BiSbSeTe2 (R3m), sheet, 2 layers
functional: HSE06
calculated band gap: 0.69 eV

ordered Ge0.5Si0.5O2 (010) surface (Cc), film 13.3 angstroms in thickness
functional: HSE06@PBE
calculated band gap: 3.23 eV